Formula	Case	Functional	Remark	Transition-state destabilisation relative to the clean surface, both energies referenced to the gas (positive = less stable) [eV]
(CH3)2NNH2* → CH3N(CH2)NH2* + H*, Ru(0001), 1.9 chd nm⁻² precoverage	1.59 nm² cell, chd: 1,3-cyclohexadiene	rev-vdW-DF2	this method missed its lab check on clean surfaces' barriers; the clean surface's cell may differ in width	0.51
the reaction CH3OH* → CH2OH* + H* on Mo(321) precovered with 3.0 (CH3)3CN per nm²	1.67 nm² cell	rev-vdW-DF2	this method missed its lab check on clean surfaces' barriers; the layer has a lower arrangement that the search missed; the layer rearranges into a higher form than its reference, and a lower one may exist; the search may have missed a lower arrangement of the layer; the clean surface's cell may differ in width	0.35
the reaction (CH3)3CNH2* → CH3C(CH2)(CH3)NH2* + H* on Ir(111) precovered with 1.9 (Cp) per nm²	1.61 nm² cell	rev-vdW-DF2	this method missed its lab check on clean surfaces' barriers; the layer has a lower arrangement that the search missed; the clean surface's cell may differ in width	0.48
the reaction Rh(C2H4)2(acac)* → Rh(CH3C(O)CHC(CH2)O)(C2H4)2* + H* on Rh(111) precovered with 7.6 CO per nm²	1.57 nm² cell, acac: acetylacetonate	RPBE//rev-vdW-DF2	-	2.23